Computed values

cubic SrTiO3 (space group Pm-3m), Ni substituting for Ti, 1 in 8 | PBE | substitution energy: 8.14 eV
Mo2Nb2SSe7 (space group P3m1), P_Se (site 5 of 7), 1-in-21 replacement | MACE-MPA-0 (machine-learned potential) (remark: doubtful: it includes the strain energy of another functional's geometry) | substitution energy: 1.31 eV
rock-salt CaSe (space group Fm-3m), Te_Se, 1-in-16 replacement | PET-OMat-S (machine-learned potential) | substitution energy: 0.94 eV
C2ScTa (space group R-3m), N_C, 1-in-14 replacement | r²SCAN | substitution energy: -2.23 eV
Ba3O16P4Sr3 (space group C2/m), N_O (site 1 of 6), 1-in-16 replacement | PBEsol | substitution energy: 5.23 eV
Sb4SeTe5 (space group P-1), Ge_Sb (next to 2 Se and 4 Te), 1-in-12 replacement | SevenNet-0+D3(BJ) (machine-learned potential) | substitution energy: 0.10 eV
C7Si (space group P-42m), B_C (site 1 of 3), +0.8% biaxial strain in the (001) plane, 1/28 doping | PBE | substitution energy: 0.35 eV
ThCr2Si2-type As2BaRu2 (space group I4/mmm), Si_As, 1-in-10 replacement | r²SCAN (remark: doubtful: it includes the strain energy of another functional's geometry) | substitution energy: 0.34 eV
As2Hf3PRu3 (space group P3), Si_As (next to 3 Hf and 6 Ru), 1-in-6 replacement | PET-OMat-S (machine-learned potential) | substitution energy: -0.88 eV
Mo3S8Ta (space group P-6m2), Fe_Mo (site 1 of 2), 1-in-9 replacement | r2SCAN+rVV10 (remark: doubtful: it includes the strain energy of another functional's geometry) | substitution energy: 3.40 eV
B2 AlRu, Si_Al, 1-in-16 replacement | r²SCAN | substitution energy: -0.39 eV
NaZnSb (space group P4/nmm), Ga substituting for Zn, 1 in 8 | PBEsol | substitution energy: 0.16 eV